DFT results

formula  symmetry  case  method  remark  work function [eV]
tetragonal Sc2FeAl4Ge2(101) surface  I4/mmm  7.8 Å film  DFT (PBEsol)  -  4.24
SrMg2Ag  -  slab cut parallel to the (001) plane, about 13 Å thick, with Zn for the outermost Mg  r2SCAN meta-GGA  -  3.53
CaSc4Pd5  P4/mmm  (110) surface, 9.4 Å film  HSE12s  -  3.37
Pd7Ni5  -  slab cut parallel to the (100) plane, about 11 Å thick, with Au for the outermost Ni  DFT (PBEsol)  -  5.23
Ir5Rh4  I4/mmm  (100) surface, 4.0 Å film  r2SCAN meta-GGA  -  4.45
monoclinic Mo3VSe7Te  Cm  2D sheet, 1 layer  HSEsol  doubtful  5.74
rhombohedral CuGaSn(10-11) surface  R-3m  11.0 Å film  r2SCAN meta-GGA  -  4.40
rhombohedral La2CoRhO6(11-20) surface  R-3  11.2 Å film  DFT (PBEsol)  doubtful  4.84